1. NiAs-type NiS: rVV10 Ni spin magnetic moment ms 0.61 μ_B [measured: ordered moment = 1.5 μB (B8, for Ni, 0 K)]